crystal	functional	remark	result
gas-phase reaction Fe(CO)4(SMe2) → Fe(CO)3(SMe2) + CO	ωB97M(2)//PBE0-D3(BJ)	this method missed its lab check; far from the other functionals; a ground state's spin is unsure	bond dissociation enthalpy (BDE) at 298 K 246.3 kJ/mol
the gas-phase reaction ZnCl2(CO) → ZnCl2 + CO	ωB97M(2)//PBE0-D3(BJ)	not checked against measurements	bond dissociation enthalpy (BDE) at 298 K 15.3 kJ/mol
gas-phase reaction Ge(NCO)4 → Ge(NCO)3 + NCO	CCSD(T)//PBE0-D3(BJ)	not checked against measurements	bond dissociation enthalpy (BDE) at 298 K 409.5 kJ/mol
gas-phase reaction ScCp2(CF3) → ScCp2 + CF3	CCSD(T)//PBE0-D3(BJ)	not checked against measurements	bond dissociation enthalpy (BDE) at 298 K 341.2 kJ/mol
the gas-phase reaction CI2 → CI + I	r²SCAN-D4//PBE0-D3(BJ)	the program warned about an electronic state	bond dissociation enthalpy (BDE) at 298 K 202.8 kJ/mol
gas-phase reaction GeMe(OMe)3 → Ge(OMe)3 + Me	ωB97M-V//PBE0-D3(BJ)	-	bond dissociation enthalpy (BDE) at 298 K 338.6 kJ/mol; Gibbs energy change on reaction at 298 K and 1 bar 292 kJ/mol; Gibbs energy change on reaction at 500 K and 1 bar 260 kJ/mol; Gibbs energy change on reaction at 700 K and 1 bar 228 kJ/mol
gas-phase reaction TeCl → Te + Cl	ωB97M(2)//PBE0-D3(BJ)	spin-orbit coupling is treated only roughly	bond dissociation enthalpy (BDE) at 298 K 259.3 kJ/mol
gas-phase reaction SiPhF3 → SiF3 + Ph	ωB97M-V//PBE0-D3(BJ)	not checked against measurements	bond dissociation enthalpy (BDE) at 298 K 466.2 kJ/mol; Gibbs energy change on reaction at 298 K and 1 bar 414 kJ/mol; Gibbs energy change on reaction at 500 K and 1 bar 378 kJ/mol; Gibbs energy change on reaction at 700 K and 1 bar 342 kJ/mol